Calculated properties

Task: estimate the r²SCAN+rVV10 result for spinel magnesium scandium selenide.
Answer: density ρ 4.14 g cm⁻³, E_compound − E_competing phases 1 meV atom⁻¹ and atomization energy per atom 4.84 eV per atom

Task: estimate the DFT (r2SCAN) result for Li₅Tl (space group F4̄3m, no. 216).
Answer: magnetic moment per atom 0.0 Bohr magnetons per atom

Task: estimate the r²SCAN+rVV10 result for BiMnS₂Br (space group C2/m, no. 12).
Answer: density ρ 5.85 g cm⁻³, E_compound − E_competing phases -16 meV atom⁻¹ and atomization energy per atom 3.58 eV per atom

Q: What does DFT (r2SCAN) give for Sr₂CuTeO₆ (strontium copper tellurate) (space group I4/m, no. 87)?
A: The density ρ is 6.12 g cm⁻³, the E_compound − E_competing phases is -3 meV atom⁻¹ and the atomization energy per atom is 4.71 eV per atom.